According to r²SCAN with HSE06 band edges, the point defect Li_Mg in MgNb2O6 in Pbcn has a no. of unpaired electrons for defect charge 0 of 1 and a no. of unpaired electrons for defect charge -1 of 0.00.
At the r²SCAN with HSE06 band edges level, the point defect Bi_i in Bi6ZnO7(PO4)2 in C2 (remark: further charges may be stable) shows a no. of unpaired electrons for defect charge +3 of 0.00, a no. of unpaired electrons for defect charge +2 of 1 and a no. of unpaired electrons for defect charge +1 of 0.00.
At the r²SCAN with HSE06 band edges level, La on Sr's site in Sr2ScSbO6 in P21/c shows a no. of unpaired electrons for defect charge +1 of 0.00, a no. of unpaired electrons for defect charge 0 of 1 and a no. of unpaired electrons for defect charge -1 of 0.00.
According to r²SCAN with HSE06 band edges, the point defect Al_Na in low carnegieite (NaAlSiO4) (site at 0.02 0.05 0, multiplicity 4, Wyckoff letter a) (remark: further charges may be stable) has a no. of unpaired electrons for defect charge +2 of 0.00, a no. of unpaired electrons for defect charge +1 of 1 and a no. of unpaired electrons for defect charge 0 of 0.00.
At the r²SCAN with HSE06 band edges level, the point defect Li_i in HfO2 in Pca21 (remark: further charges may be stable) shows a no. of unpaired electrons for defect charge +1 of 0.00 and a no. of unpaired electrons for defect charge 0 of 1.
At the r²SCAN+rVV10 with HSE06 band edges level, the point defect Sn_As in Ba3Si2As4 in C2/c (8f (0.25, 0.2, 0.29)) (remark: further charges may be stable) shows a no. of unpaired electrons for defect charge +3 of 0.00, a no. of unpaired electrons for defect charge +1 of 0.00, a no. of unpaired electrons for defect charge 0 of 1 and a no. of unpaired electrons for defect charge -1 of 0.00.
At the r²SCAN with HSE06 band edges level, Ta-site vanadium in Sr2TaN3 in C2/c (remark: further charges may be stable) shows a no. of unpaired electrons for defect charge +4 of 0.00, a no. of unpaired electrons for defect charge +1 of 1, a no. of unpaired electrons for defect charge 0 of 0.00 and a no. of unpaired electrons for defect charge -1 of 1.
According to r²SCAN with HSE06 band edges, the point defect N_S in CaGa2S4 in Fddd (Wyck. 32h, x/a = 0.0, y/b = 0.34, z/c = 0.5) has a no. of unpaired electrons for defect charge 0 of 1 and a no. of unpaired electrons for defect charge -1 of 0.00.
According to r²SCAN+rVV10 with HSE06 band edges, the point defect Sb_Al in Ga4AlSb5 in R3m (remark: further charges may be stable) has a no. of unpaired electrons for defect charge +2 of 0.00, a no. of unpaired electrons for defect charge +1 of 1 and a no. of unpaired electrons for defect charge 0 of 0.00.
At the r²SCAN with HSE06 band edges level, the point defect Se_Cl in cubic antiperovskite Na3OCl (remark: further charges may be stable) shows a no. of unpaired electrons for defect charge 0 of 1 and a no. of unpaired electrons for defect charge -1 of 0.00.
At the r²SCAN+rVV10 with HSE06 band edges level, interstitial H in K2SeBr6 in P4/mnc shows a no. of unpaired electrons for defect charge +1 of 0.00, a no. of unpaired electrons for defect charge 0 of 1 and a no. of unpaired electrons for defect charge -1 of 0.00.
According to r²SCAN+rVV10 with HSE06 band edges, the point defect V_F in C32H28F6N8O4Zn in P-1 (2i position, fractional coordinates 0.5, 1.0, 0.66) has a no. of unpaired electrons for defect charge +1 of 0.00, a no. of unpaired electrons for defect charge 0 of 1 and a no. of unpaired electrons for defect charge -1 of 0.00.
According to r²SCAN with HSE06 band edges, O vacancy in Sr2TiO3F2 in P4/nmm (site 4f at 0.75 0.25 0.29) (remark: further charges may be stable) has a no. of unpaired electrons for defect charge +2 of 0.00, a no. of unpaired electrons for defect charge +1 of 1 and a no. of unpaired electrons for defect charge 0 of 0.00.
At the r²SCAN+rVV10 with HSE06 band edges level, K vacancy in K2AgAs3Se6 in P21/c (site 4e at 0.08 0.12 0.24) shows a no. of unpaired electrons for defect charge 0 of 1 and a no. of unpaired electrons for defect charge -1 of 0.00.
At the r²SCAN with HSE06 band edges level, the point defect Nb_W in RbLaW2O8 in C2/m (Wyck. 4h, x/a = 0, y/b = 0.34, z/c = 0.5) shows a no. of unpaired electrons for defect charge +2 of 1, a no. of unpaired electrons for defect charge +1 of 0.00, a no. of unpaired electrons for defect charge 0 of 1 and a no. of unpaired electrons for defect charge -1 of 0.00.
According to r²SCAN with HSE06 band edges, the point defect V_O in TiGe2O6 in C2/c (8f (0.14, 0.23, 0.24)) has a no. of unpaired electrons for defect charge +2 of 0.00, a no. of unpaired electrons for defect charge 0 of 0.00 and a no. of unpaired electrons for defect charge -1 of 1.
At the r²SCAN with HSE06 band edges level, the point defect V_As in BeSiAsP in I212121 shows a no. of unpaired electrons for defect charge +1 of 0.00, a no. of unpaired electrons for defect charge 0 of 1 and a no. of unpaired electrons for defect charge -1 of 0.00.
At the r²SCAN+rVV10 with HSE06 band edges level, O on As's site in SrCa8As6 in R-3 shows a no. of unpaired electrons for defect charge +1 of 0.00, a no. of unpaired electrons for defect charge 0 of 1 and a no. of unpaired electrons for defect charge -1 of 0.00.
At the r²SCAN with HSE06 band edges level, N on O's site in LaSb5O12 in R-3m (site 18h at 0.13 0.87 0.72) shows a no. of unpaired electrons for defect charge +3 of 0.00, a no. of unpaired electrons for defect charge +1 of 0.00, a no. of unpaired electrons for defect charge 0 of 1 and a no. of unpaired electrons for defect charge -1 of 0.00.
At the r²SCAN with HSE06 band edges level, interstitial Li in Ti2O(PO4)2 in P-1 (remark: further charges may be stable) shows a no. of unpaired electrons for defect charge +1 of 0.00 and a no. of unpaired electrons for defect charge 0 of 1.
According to r²SCAN with HSE06 band edges, the point defect O_i in Y4Zr3O12 in P-1 has a no. of unpaired electrons for defect charge +2 of 0.00, a no. of unpaired electrons for defect charge +1 of 1, a no. of unpaired electrons for defect charge 0 of 0.00 and a no. of unpaired electrons for defect charge -2 of 0.00.
At the r²SCAN with HSE06 band edges level, Ge on P's site in LaSiP3 in P21/c (site 4e at 0.16 0.06 0.46) shows a no. of unpaired electrons for defect charge +1 of 0.00, a no. of unpaired electrons for defect charge 0 of 1 and a no. of unpaired electrons for defect charge -1 of 0.00.
According to r²SCAN+rVV10 with HSE06 band edges, the point defect V_Zn in Zn4TeSe3 in P-43m (remark: further charges may be stable) has a no. of unpaired electrons for defect charge +2 of 0.00, a no. of unpaired electrons for defect charge +1 of 1, a no. of unpaired electrons for defect charge 0 of 0.00, a no. of unpaired electrons for defect charge -1 of 1 and a no. of unpaired electrons for defect charge -2 of 0.00.
At the r²SCAN with HSE06 band edges level, O vacancy in Al4B6O15 in R3 (site 9b at 0.07 0.68 0.26) (remark: further charges may be stable) shows a no. of unpaired electrons for defect charge +2 of 0.00, a no. of unpaired electrons for defect charge +1 of 1, a no. of unpaired electrons for defect charge 0 of 0.00 and a no. of unpaired electrons for defect charge -2 of 0.00.